Simulation summary

Fe2 Li4 O9 Zr2 in Cmmm, no. 65 by r2SCAN+U → heat of formation -2.6 eV per atom
LiCl·6H2O in I-4, no. 82 by r2SCAN+D3 → heat of formation -1.1 eV per atom
Be1 Co2 Si1 in Fm-3m, no. 225, double counting: fixed, kelvin: 600 by PBEsol+DMFT at 600 K with a fixed double counting, paramagnetic → computed paramagnetic-phase band gap from dynamical mean-field theory 0.0 eV, mass enhancement m*/m from DFT+DMFT 1.3, DMFT Sommerfeld coefficient per mole of formula units 4.0 mJ/(mol K²), largest dynamically screened local magnetic moment along a single axis in the paramagnetic phase (DMFT) 0.1 Bohr magnetons, maximum instantaneous local moment along a single axis (DMFT) 1.29 Bohr magnetons
Ta5NbS4 in Aem2 by r2SCAN+rVV10 → density 10.29 g/cm^3, energy relative to competing phases 48 meV per atom, atomisation energy per atom 6.93 eV per atom, DOS at EF 0.07 per eV per atom
Ag1 Au4 Cs1 Rb4 in P4/mmm, no. 123 by r2SCAN → average volume per atom 36 Å3/atom
Ba1 N1 O2 Ta1 in Pmma, no. 51 by PBE → computed E_gap 0.6 eV [expt.: Ba1 N1 O2 Ta1 (Pm-3m): optical gap 1.9 eV (powder, optical absorption edge)]
B1 Be1 Co1 in Pnma, no. 62 by r2SCAN → heat of formation -0.1 eV per atom
Li2 Na2 S8 Sn3 in P-4, no. 81 by r2SCAN → density 2.99 g/cm^3, energy relative to competing phases 38 meV per atom, atomisation energy per atom 3.48 eV per atom
AlMoO4 in P-1 by r2SCAN → rigidity modulus 134 GPa, Young's modulus E 337 GPa
Ba3 Fe2 O8 in C2, no. 5 by r2SCAN → heat of formation -2.2 eV per atom
Ag2 Cl4 Fe1 in Cmmm, no. 65 by HSE06 → computed direct gap Eg^dir 2.91 eV
B2 Ba1 O6 Sn1 in P63/m, no. 176 by r2SCAN → density 4.81 g/cm^3, energy relative to competing phases -24 meV per atom, atomisation energy per atom 6.08 eV per atom